Task: estimate the DD-r²SCAN result for a Cr dopant on a Si site (Cr_Si) in 4H-SiC (on the quasi-cubic site of Si, net spin 3 μB at charge -1 and 4 μB at charge -2) (remark: such values missed their lab check).
Answer: emission width at 0 K (hole capture at charge -2) 0.39 eV

Task: estimate the PBE0-D3(BJ)/SMD//B3LYP-D4 result for HF + Si(OH)3(OHf(OH)3) → Si(OH)4 + HfF(OH)3 (in water) (undissociated molecules at 1 mol/L in pure water, no explicit solvent) (remark: checked against only a few measurements; the continuum hydrates HF too weakly).
Answer: Gibbs energy of reaction at 25 °C -38.3 kJ/mol

Q: What does optB88-vdW//rev-vdW-DF2 give for the reaction CHCHCHCO* + O* → CCHCHCO* + OH* on Rh(111) (remark: not checked against measurements)?
A: The reaction energy (each species adsorbed separately) is -0.01 eV.

Q: What does r2SCAN give for Ca replacing Mo at the peak of the γ-surface path for a 1/2[1-11] displacement on (110) in cubic Mo (space group Im-3m) (remark: not checked against measurements)?
A: The segregation energy (on the site nearest the fault plane, negative if bound) is -0.768 eV and the change in the fault energy per 1% of sites (estimated for a dilute random solution) is -30.5 mJ/m².

Task: estimate the HSE06 result for a Ni dopant on an Y site (Ni_Y) in bixbyite Y2O3 (in its lowest form at each charge) (remark: the supercell may bias an open shell's anisotropy; not checked against measurements).
Answer: lowest principal value of the elastic dipole (positive if it expands the crystal) (charge -1, Fermi level at the valence band top) -7.7 eV, middle principal value of the elastic dipole (positive if it expands the crystal) (charge -1, Fermi level at the valence band top) -7.7 eV and highest principal value of the elastic dipole (positive if it expands the crystal) (charge -1, Fermi level at the valence band top) -3.5 eV

Q: What does PBE0-D3(BJ)//ωB97X-D3(BJ) give for gaseous RuI4⁺ (doublet, cation of: ruthenium tetraiodide)?
A: The electronic energy of the quartet relative to the doublet is 0.23 eV.

Task: estimate the r²SCAN+rVV10 result for layered hexagonal ZnO doped with 50 cat% Mg, held flat (clamped to the wurtzite phase's (0001) plane at -3% biaxial strain, one quasi-random Zn24Mg24O48 cell).
Answer: mean Bader charge of Zn 1.25 e, mean Bader charge of Mg 1.73 e and mean Bader charge of O -1.49 e

Q: What does scalar-relativistic r²SCAN give for the Be–Br pair (neutral atoms, isolated) (lowest electronic state found, spin-unrestricted)?
A: The net number of unpaired spins (0.8 Å apart) is 1, the net number of unpaired spins (0.9 Å apart) is 1, the net number of unpaired spins (1 Å apart) is 1, the net number of unpaired spins (1.1 Å apart) is 1, the net number of unpaired spins (1.2 Å apart) is 1 and the net number of unpaired spins (1.3 Å apart) is 1.

Q: What does r²SCAN+rVV10 give for a free-standing Hf0.5Zr0.5O2 slab (parent phase: monoclinic P21/c, orientation: (-101), cation layers: 8) (Hf and Zr in alternate planes, at -1.5% biaxial strain, bare) (remark: not checked against measurements)?
A: The mean cation Bader charge in cation layer 1 (counted from the surface, mean of both faces) is 2.60 e, the mean cation Bader charge in cation layer 2 (counted from the surface, mean of both faces) is 2.66 e, the mean cation Bader charge in cation layer 3 (counted from the surface, mean of both faces) is 2.66 e and the mean cation Bader charge in cation layer 4 (counted from the surface, mean of both faces) is 2.66 e.

Task: estimate the PBEsol on rescaled r²SCAN geometries result for a free-standing 1.19 nm thick (111) film of Au (space group Fm-3m) (5 atomic layers).
Answer: density of states at the Fermi level 0.303 states/(eV atom)

Task: estimate the transition-state theory on rev-vdW-DF2//r²SCAN+rVV10 (no better than guessing on published processes) result for the initial uptake of SiCl4 with no inhibitor on bare Si(100), with buckled dimers (p(2×2)) versus amorphous SiO2 with 4.1 OH per nm² (precursor at 10 Pa) (remark: this method missed its lab check on sticking probabilities; first steps on ideal surfaces, not a film's selectivity; one patch of a glass that a learned potential made; the reference surface relaxed to a lower form; the slab has a lower form; this approach missed its lab check on selectivity; uptake on bare Si may be too low).
Answer: log10 of the uptake rate on bare Si over that on SiO2 (400 °C) 6.1 and log10 of the uptake rate on bare Si over that on SiO2 (500 °C) 5.3

Q: What does ωB97M-V//ωB97X-D3(BJ) give for gaseous TiCl4(CO) (name: carbonyltetrachlorotitanium)?
A: The change in the cation's energy on relaxing from the neutral's geometry is -1.04 eV and the change in the anion's energy on relaxing from the neutral's geometry is -0.60 eV.